Calculations on an O atom (bonded to 1 In and 3 Zn; 3.38 Å from the defect) at an O vacancy holding one H (charge +1; as H on metal; the missing O was bonded to 2 In and 1 Zn; nearest metals In at 2.1 Å, In at 2.1 Å, Zn at 2.7 Å, Zn at 3.6 Å and Zn at 3.6 Å) in InGaZnO4 (amorphous, low density, 5.53 g/cm³) with HSE06 on r2SCAN geometries (remark: such values missed their lab check; a learned potential made the glass; the sign means little, as η is near 1) yield a C_Q(¹⁷O) of 2.92 MHz.